Crystal & System & Theory & Remark & Ba segregation energy, middle-of-film reference, negative if energetically favored [eV per Ba] \\
\hline
t-Hf₀.₅Zr₀.₅O₂ (101) slab in vacuum (P42/nmc, 6 cation layers) & hkl for a, b, c = 3.6, 3.6, 5.2 Å, Hf and Zr on alternating planes, no adsorbates, 1 Ba_Hf and 1 V_O in each 45 Å² surface cell, dopants in the first subsurface cation layer & one-shot HSE06 on r2SCAN+rVV10 orbitals and geometries & the same calculation in r2SCAN+rVV10 missed its lab check; the doped film is only metastable; includes the doped film's leaving its phase with the dopants in the middle & 0.014 \\